Simulation summary

Formula & Space group & System & Theory & Result \\
\hline
YCuS$_{2}$(101) & Pnma & top layer S, then Cu & DFT-r2SCAN & shift of the outer S atoms toward the vacuum, relative to the slab midplane 0.12 Å \\
C15 PuPt$_{2}$(111) & - & top layer a half-occupied layer of Pt, then Pu & DFT-r2SCAN & shift of the outer Pt atoms toward the vacuum, relative to the slab midplane -0.05 Å \\
EuPt$_{4}$In(100) & F$\bar{4}$3m & top layer a half-occupied layer of In, then 2 Pt & DFT-r2SCAN & shift of the outer In atoms toward the vacuum, relative to the slab midplane -0.25 Å \\
NbIrSi(100) & Pnma & top layer Nb, then Ir & DFT-r2SCAN & shift of the outer Nb atoms toward the vacuum, relative to the slab midplane -0.28 Å \\
HfVP(100) & Pnma & top layer P, then V & DFT-r2SCAN & shift of the outer P atoms toward the vacuum, relative to the slab midplane -0.07 Å \\
TbRh2Si2(101) slab & I4/mmm & terminated by half a layer of Tb over Rh & DFT-r2SCAN & shift of the outer Tb atoms toward the vacuum, relative to the slab midplane -0.25 Å \\
Sr$_{2}$ZnAsN(100) & P2$_{1}$/m & top layer SrN, then Sr & DFT-r2SCAN & shift of the outer Sr atoms toward the vacuum, relative to the slab midplane -0.06 Å; shift of the outer N atoms toward the vacuum, relative to the slab midplane -0.06 Å \\
Ba$_{3}$MnN$_{3}$(10$\bar{1}$0) & P6$_{3}$/m & top layer Ba, then N & DFT-r2SCAN & shift of the outer Ba atoms toward the vacuum, relative to the slab midplane -0.19 Å \\
CaFeGaO$_{4}$(110) & Cmcm & top layer a half-occupied layer of Ca, then 2 O & r2SCAN+U & shift of the outer Ca atoms toward the vacuum, relative to the slab midplane -0.48 Å \\
Sc$_{2}$ZrN$_{3}$(011) & Immm & top layer a half-occupied layer of Zr, then N & DFT-r2SCAN & shift of the outer Zr atoms toward the vacuum, relative to the slab midplane -0.14 Å \\
Rb$_{2}$BeF$_{4}$(100) & Pnma & top layer Rb, then F & DFT-r2SCAN & shift of the outer Rb atoms toward the vacuum, relative to the slab midplane -0.04 Å \\
SmPdP(10$\bar{1}$0) & P6$_{3}$/mmc & top layer PdP, then 2 Sm & DFT-r2SCAN & shift of the outer Pd atoms toward the vacuum, relative to the slab midplane -0.10 Å; shift of the outer P atoms toward the vacuum, relative to the slab midplane -0.12 Å \\
C2H10F10N2Np2 & C2/c & (10-1) surface, ending in F (out of H2F) over F, 2 H (out of H2F) and F & r2SCAN+rVV10 & shift of the outer F atoms toward the vacuum, relative to the slab midplane -0.40 Å \\
Pd$_{3}$Te$_{4}$(100) & C2/m & top layer Pd, then Te & DFT-r2SCAN & shift of the outer Pd atoms toward the vacuum, relative to the slab midplane -2.59 Å \\
Cs$_{3}$TiCl$_{6}$(111) & C2/c & top layer Cs, then Cs and Cl & r2SCAN+U+rVV10 & shift of the outer Cs atoms toward the vacuum, relative to the slab midplane -0.17 Å \\
Y$_{3}$In$_{5}$(111) & Cmcm & top layer Y, then Y and 2 In & DFT-r2SCAN & shift of the outer Y atoms toward the vacuum, relative to the slab midplane -0.18 Å \\
Ag$_{2}$ZnI$_{4}$(110) & Pmn2$_{1}$ & top layer Zn, then I & r2SCAN+rVV10 & shift of the outer Zn atoms toward the vacuum, relative to the slab midplane -0.69 Å \\
NaCdVO4 & Cmcm & (100) surface, ending in O over NaCdVO2 & DFT-r2SCAN & shift of the outer O atoms toward the vacuum, relative to the slab midplane -0.09 Å \\
Ca3Ga3SbSi2O14 & P321 & (10-10) surface, ending in O over Ca & DFT-r2SCAN & shift of the outer O atoms toward the vacuum, relative to the slab midplane -0.12 Å \\
CaNi2As2 & I4/mmm & (103) surface, ending in Ni over As & DFT-r2SCAN & shift of the outer Ni atoms toward the vacuum, relative to the slab midplane -0.44 Å \\
DySBr(001) & Pmmn & top layer Br, then Dy & r2SCAN+rVV10 & shift of the outer Br atoms toward the vacuum, relative to the slab midplane 0.02 Å \\
SrCu$_{4}$S$_{3}$(100) & Cmcm & top layer SrCu$_{4}$S$_{3}$, then SrCu$_{4}$S$_{3}$ & DFT-r2SCAN & shift of the outer Sr atoms toward the vacuum, relative to the slab midplane -0.02 Å \\
Mg$_{2}$V$_{4}$O$_{9}$(10$\bar{1}$) & C2/c & top layer 2 O, then O & DFT-r2SCAN & shift of the outer O atoms toward the vacuum, relative to the slab midplane -0.03 Å \\
MoAl12 & Im-3 & (100) surface, ending in 4 Al over MoAl4 & DFT-r2SCAN & shift of the outer Al atoms toward the vacuum, relative to the slab midplane -0.21 Å \\
B2 YbRh(111) & - & top layer a half-occupied layer of Rh, then Yb & DFT-r2SCAN & shift of the outer Rh atoms toward the vacuum, relative to the slab midplane -0.50 Å \\
YbNi$_{3}$(10$\bar{1}$1) & R$\bar{3}$m & top layer a half-occupied layer of Yb, then Ni & DFT-r2SCAN & shift of the outer Yb atoms toward the vacuum, relative to the slab midplane -0.23 Å \\
MnAuSb & F-43m & (100) surface, ending in half a plane of Au over MnSb & DFT-r2SCAN & shift of the outer Au atoms toward the vacuum, relative to the slab midplane -0.92 Å \\
Mg$_{5}$CoO$_{6}$(131) & C2/m & top layer Mg$_{5}$CoO$_{6}$, then Mg$_{5}$CoO$_{6}$ & r2SCAN+U & shift of the outer O atoms toward the vacuum, relative to the slab midplane 0.02 Å; shift of the outer Mg atoms toward the vacuum, relative to the slab midplane -0.03 Å; shift of the outer Co atoms toward the vacuum, relative to the slab midplane 0.00 Å \\
CaSb$_{2}$F$_{8}$(20$\bar{1}$) & C2/m & top layer F, then F & r2SCAN+rVV10 & shift of the outer F atoms toward the vacuum, relative to the slab midplane -1.54 Å \\
Y$_{3}$CuGeS$_{7}$(10$\bar{1}$0) & P6$_{3}$ & top layer a half-occupied layer of Cu, then 2 S & DFT-r2SCAN & shift of the outer Cu atoms toward the vacuum, relative to the slab midplane -0.71 Å \\
Mg$_{2}$Ti$_{3}$O$_{8}$(110) & C2/m & top layer O, then O and MgTi & DFT-r2SCAN & shift of the outer O atoms toward the vacuum, relative to the slab midplane 0.06 Å \\
Ba$_{4}$In$_{6}$O$_{13}$(130) & Iba2 & top layer O, then InO, O and Ba & DFT-r2SCAN & shift of the outer O atoms toward the vacuum, relative to the slab midplane 0.16 Å \\